First-principles data

With r2SCAN meta-GGA, we obtain for monoclinic W3Hf2Ta3C8 (space group P2/m, monoclinic) a Debye temperature derived from elastic moduli of 581.7 K. With HSE06 hybrid DFT, we obtain for α-quartz GeO2 ([1-100] axis strained by +1.5%, remaining dimensions unchanged) an average nearest-neighbor distance of 1.737 angstrom, a shortest Ge–neighbor distance in the first coordination shell of 1.736 angstrom and a maximum first-shell bond length around germanium of 1.742 angstrom. Calculations on triclinic C24H12B2N4S4 (space group P-1, triclinic) (at 1.5 GPa) with r2SCAN+D3(BJ) yield a maximum first-shell bond length around carbon of 1.431 angstrom and a volume change of -9.270 %. With PET-MAD-S 1.6 (machine-learned potential), we obtain for TaAsTe (space group Immm) (remark: without LO-TO splitting) a highest phonon wavenumber at q = 0 (without LO–TO splitting) of 231 cm^-1. With HSE06+D3(BJ), we obtain for C8H6N2O2Se4 (space group P-1) (at 1.5 GPa) a volume of 11.8 Å^3/atom. Calculations on tetragonal K5AgO2Po (space group P4/mmm, tetragonal) with DFT (PBEsol) yield an effective mass of electrons of 0.44 mₑ. Calculations on tetragonal Ba2ZrTiN4 (space group P4mm, tetragonal) with PET-MAD-S 1.6 (machine-learned potential) yield a volume of 17.1 Å^3/atom. Calculations on orthorhombic InAl4N5 (space group Imm2, orthorhombic) with r2SCAN meta-GGA yield a formation energy per atom of -1.32 eV per atom. With rVV10, we obtain for C8H8O2Te2 (space group P-1) (+0.5% biaxial strain in the (001) plane) a volume of 11.6 Å^3/atom. With rev-vdW-DF2, we obtain for SnGeSeTe (space group Pm) (-3% biaxial strain in the (001) plane) a volume of 26.6 Å^3/atom. Calculations on tetragonal SrNiMnGe2 (space group I-4m2, tetragonal) (biaxially strained by -1.5% in the (110) plane, cell otherwise fixed) with DFT (PBEsol) yield an electronic density of states near the Fermi level (within about 0.2 eV) of 0.700 states/eV per atom, a DOS spin polarization near E_F of 8.64 %, a largest local magnetic moment (spin contribution) of 2.613 Bohr magnetons, a ΔE vs. the undeformed cell of 4.889 meV atom⁻¹ and a mean in-plane stress σ_∥ (positive = tensile) of -2.786 GPa. With OFR2, we obtain for tetragonal MgAg2SnS4 (space group P-42m, tetragonal) a volume of 23.3 Å^3/atom. Calculations on monoclinic Sr2Ca4SeTe5 (space group C2/m, monoclinic) ([010] axis strained uniaxially by +1%) with HSE06 hybrid DFT yield a maximum first-shell bond length around tellurium of 3.303 angstrom and a mean transverse normal strain of -0.258 %. With r2SCAN meta-GGA, we obtain for monoclinic BaSrZnLaTe4 (space group P2/m, monoclinic) a calculated density of 5.473 g/cm^3, an average nearest-neighbor distance of 3.196 angstrom, an a-axis length of 8.011 angstrom, a unit cell dimension b of 4.628 angstrom, a unit-cell edge length c of 8.143 angstrom and an interaxial angle β in the conventional cell of 109.2 deg. With HSE06 hybrid DFT, we obtain for orthorhombic B6NP5 (space group Pmm2, orthorhombic) (-3% (001) biaxial strain) a maximum first-shell bond length around boron of 1.943 angstrom and a perpendicular strain ε_⊥ along the (001) normal of 1.336 %. Calculations on orthorhombic Sb4N6Se (space group Pnnm, orthorhombic) with TASK yield a hole effective mass (harmonic mean over directions) of 2.264 mₑ.